HfSiO4 [I41/amd], B on Si's site next to Ti on Hf's site, in its lowest form at each charge by r²SCAN (remark: the pair may not be bound; not checked against measurements) => (-2/-3) triple acceptor level above the valence band 5.67 eV, pressure coefficient of ε(-2/-3) − EV 44 meV/GPa, shift per unit pressure of the (-2/-3) trap depth measured from the conduction band edge, EC − ET -19 meV/GPa
reaction CuCl* → Cu* + Cl* on Al-terminated θ-CuAl₂(001) precovered with 5.5 Cu per nm², A = 1.46 nm² by optB88-vdW//rev-vdW-DF2 (remark: the same calculation in rev-vdW-DF2 missed its lab check on clean surfaces' barriers; the surface itself rearranges; an adsorbed state may be short-lived; the layer has a lower arrangement that the search missed; the layer rearranges into a lower form than its reference; a lower path, on which other bonds change too, may exist) => reverse activation barrier from the separately adsorbed products 0.82 eV